AgAl (110) surface (P4/mmm, No. 123), 10.1 Å thick film / r²SCAN / calculated VBM–CBM gap 0.00 eV
YSc2S3 (10-10) surface (P-3m1, No. 164), 12.9 Å thick film / HSE06 (remark: doubtful: it includes the strain energy of another functional's geometry) / surface formation energy 1.10 J m-2
SrCaGe (P31m, No. 157), Zr substitutional on Sr (Zr(Sr)), sublattice concentration 1/9 / optPBE-vdW / net magnetic moment of the simulation cell (spin only) 1.927 μ_B / maximum spin magnetic moment on a single atom 0.735 μ_B
HfNi2B2 (100) surface (I4/mmm, No. 139), 5.1 Å thick film / r²SCAN / mean nearest-neighbor separation 2.046 Å / extent of the slab's atomic coordinates along the surface normal 3.349 Å / shortest interatomic distance 1.769 Å
AlBNP (R3m, No. 160), neutral B vacancy defect (Vac(B)), 64 atoms per supercell, pure elements as reference / LDA (remark: doubtful: it includes the strain energy of another functional's geometry) / defect formation energy 3.32 eV
Bi5Sb7, (010)-oriented slab, t_film ≈ 13 Å, surface ∥ parent {11-20}_hex, Sn replacing the outermost Sb / HISS / calculated VBM–CBM gap 0.00 eV
Sr5Ca3Ni2S12 (R32, No. 155) / HSE06 / calculated VBM–CBM gap 1.11 eV
Mg6GaO8 (Fm-3m, No. 225), neutral Mg vacancy defect (Vac(Mg)), supercell size: 30 atoms / r²SCAN / average outward breathing displacement of the defect's nearest neighbours 0.103 Å / maximum host-atom displacement 0.121 Å
GeSi4 (001) surface (I41/amd, No. 141), 20.5 Å thick hydrogen-passivated film / LAK / calculated VBM–CBM gap 1.28 eV [expt.: Si0.8Ge0.2 (alloy, amorphous): optical gap = 1.62 eV (film, hydrogenated (a-Si1-xGex:H), glow discharge)]
Mg2CdTe3 (010) surface (Cc, No. 9), 13.7 Å thick film / HISS / ionization potential 6.50 eV
BaMg2FeH8 (P-3m1), (10-10) surface, 7.8 Å film / HSE06 / conduction band minimum below the vacuum level 1.48 eV
CoHfF6 (Fm-3m, No. 225), Cu substitutional on Co (Cu(Co)), sublattice concentration 1/4 / PBEsol+DMFT / largest long-lived d-shell local moment in the paramagnetic state 1.926 μ_B / max. instantaneous d moment 1.946 μ_B
CaZnSi2N4 (I-4) / r²SCAN / cell parameter a 4.849 Å / length of lattice vector c 7.636 Å
KBO2 (R-3c), neutral O vacancy (4-fold site), 48-atom cell, from the pure elements / r2SCAN+D4 / defect formation energy 5.80 eV
LiNbO3-type LiReO3 (11-20) surface, 5.1 Å thick film / HSE12 (remark: doubtful) / conduction band minimum below the vacuum level 4.06 eV
Ca3Au2AgIn3 (P31m, No. 157) / GGA-PBEsol / N(E) within ~0.4 eV of E_F 0.522 states/eV per atom
ScCu2InO4 (C2/m) / r²SCAN / cell parameter a 11.61 Å / b-axis length 3.260 Å / length of lattice vector c 11.32 Å
ZrTiO4 (I-4m2) / r²SCAN / volume per atom 12.9 Å^3/atom
EuHgGeSe4 (Ama2, No. 40), Al substitutional on Ge (Al(Ge)), sublattice concentration 1/4 / r²SCAN / substitution energy -1.92 eV
Sc4PtNi2Au (10-10) surface (R-3m, No. 166), 3.9 Å thick film / HSE03 / vacuum work function 3.08 eV
LaRu2AlO6 (010) surface (Pmn21, No. 31), 11.1 Å thick film / HSE06 (remark: doubtful) / conduction band minimum below the vacuum level 3.45 eV
4H-PbI2, isolated sheet, number of layers: 1 / r2SCAN+D3(BJ) / mean nearest-neighbor separation 3.246 Å / thickness between the outermost atoms 3.765 Å / cell parameter a 4.581 Å
RbSrCl3 (001) surface (Pnma, No. 62), 3.8 Å thick film / r2SCAN+SOC / conduction band minimum below the vacuum level 1.57 eV
SnSeTe, isolated sheet / rev-vdW-DF2 (remark: doubtful) / vacuum work function 5.56 eV
Zr2PtSi2 (Immm, No. 71) / HISS / N(E) within ~0.4 eV of E_F 0.395 states/eV per atom
Hf3TiS4Se4 (Cm), sheet, 2 layers / MVS / hole effective mass (harmonic mean over directions) 0.214 m_e
Al2TaNbO8 (C2, No. 5) / HSE06 / calculated max. energy gap near E_F 4.387 eV / calculated E_gap (HOMO-LUMO) 4.387 eV
Ru3RhAl4 (100) surface (I4/mmm, No. 139), 6.3 Å thick film / HSE06 / vacuum work function 4.80 eV
RuIr7 (Fm-3m, No. 225), neutral Ru-on-Ir antisite (Ru(Ir)) (next to 12 Ir), Ir-rich limit, 32-atom supercell / r²SCAN / defect formation energy -0.08 eV
L12 Pt3Ag (311) surface, 4.8 Å thick film / HSEsol / calculated VBM–CBM gap 0.00 eV
Mg3Y3PdAuCu (P3, No. 143) / GGA-PBEsol / N(E) within ~0.4 eV of E_F 0.762 states/eV per atom
Tl2MnCl2Br4 (I4/mmm, No. 139) / GGA-PBEsol / volume per atom 26.9 Å^3/atom